Simulation summary

Q: What does harmonic transition-state theory on RPBE//rev-vdW-DF2 give for the elementary step *CH2CH → *CH2C + *H on the Ni/Si-terminated (010) facet of NiSi in the cell setting with b < a < c (remark: the barrier may be too low, as DFT didn't follow the whole path)?
A: The base-10 logarithm of the forward reaction rate constant in s⁻¹ at 200 °C is 3.5, the base-10 logarithm of the forward reaction rate constant in s⁻¹ at 300 °C is 5.2, the base-10 logarithm of the forward reaction rate constant in s⁻¹ at 400 °C is 6.4 and the log10(k_rev/s⁻¹) at 300 °C, per site at unit coverages is 4.0.